Q: What does hybrid DFT (HSE06) give for Mn3Na2Br6Cl2 (No. 166)?
A: The calculated band gap is 4.47 eV.

Q: What does DFT (r2SCAN) give for Zr2HfScO (No. 123) (remark: metallic, and in good metals electrons carry most of the heat)?
A: The B/G ratio is 1.78, the compressional wave velocity is 5.29 km s⁻¹, the transverse sound velocity is 3.00 km s⁻¹, the mean sound velocity v_m is 3.33 km s⁻¹, the θ_D is 376 K and the minimum lattice thermal conductivity κ_min is 0.90 W/(m·K).

Task: estimate the DFT (r2SCAN) result for InPd14Zr (No. 123).
Answer: indium 5p occupation number per atom 2.0 and E_F-referenced center of mass of the occupied In 5p partial DOS -3.80 eV

Q: What does r²SCAN+U give for Cr-jarosite KCr3S2O14H6?
A: The conduction-band density-of-states effective mass is 2.4 mₑ, the 300 K effective density of conduction-band states N_C is 9.5e+19 cm^-3, the E(next same-spin CB) − E(lowest CB) is 0.19 eV, the energy of the opposite-spin conduction band minimum above the CBM is 0.22 eV, the m_h* is 3.6 mₑ and the valence band DOS mass is 3.8 mₑ.

Task: estimate the hybrid DFT (HSE06) result for CuPt4Co (No. 123).
Answer: calculated band gap 0.00 eV

Task: estimate the DFT (r2SCAN) result for Ru3Sc3GeSi2 (No. 189).
Answer: bulk resistivity times mean free path along the axis where the product is largest 256 ×10⁻¹⁶ Ω m²

Task: estimate the r²SCAN+rVV10 result for La9Sb5O5 (No. 85).
Answer: C16 -15.9 GPa

Q: What does hybrid DFT (HSE06) give for NpPuO4 (R-3m)?
A: The calculated minimum direct band gap is 2.88 eV.